[PET-OMat-S (machine-learned potential)] Ca2AlSi3 in Imm2: G_VRH = 31.14 GPa, modulus of elasticity (Hill average) = 79.20 GPa, ν_H = 0.272, longitudinal sound velocity v_l (polycrystalline) = 6.341 km s⁻¹, transverse elastic wave velocity in the polycrystal = 3.551 km s⁻¹, Debye temperature from elastic constants = 423.5 K
[HSE06+D3] AgNCO in Cmcm, +2% equibiaxial strain in (100), other strain components zero (remark: doubtful: it relaxed to a cell whose proportions differ from the given one's by over 8%; without LO-TO splitting): highest-frequency Γ mode without LO–TO splitting = 2283 cm⁻¹
[HSE] RuNi2Ga3 in P4/mmm: DOS within ~0.2 eV of E_F = 0.257 states/eV per atom
[GGA-PBEsol] TiAg5 in P4/mmm: ρλ figure of merit for basal-plane transport = 8.477 10⁻¹⁶ Ω m², ρ × λ parallel to the c axis = 13.87 10⁻¹⁶ Ω m², ν_H = 0.386, longitudinal sound velocity v_l (polycrystalline) = 4.060 km s⁻¹, transverse elastic wave velocity in the polycrystal = 1.751 km s⁻¹, Debye temperature from elastic constants = 231.1 K
[r²SCAN] Cd2SSe in P-4m2, +3% biaxial strain in the (110) plane: perpendicular strain ε_⊥ along the (110) normal = -4.625 %
[HSE] VPd2Pt in P4/mmm: transverse elastic wave velocity in the polycrystal = 2.600 km s⁻¹, Debye temperature from elastic constants = 352.6 K
[DFT-LDA] In2Al2PSb3 in P3m1, with the lattice vectors of In2Al2PAs3: computed band gap E_g = 0.00 eV
[B1WC] Ga2AsSb in P-4m2, +1.5% biaxial strain in the (001) plane: computed band gap E_g = 0.59 eV [expt.: unstrained GaAs0.5Sb0.5 (alloy, F-43m): band gap 0.81 eV]